DFT results

formula; functional; remark; activation energy for migration of the Ti–vacancy pair on Cu sites [eV]
migration of Ti atoms through the bulk copper lattice; r2SCAN meta-GGA; this method missed its lab check; 0.74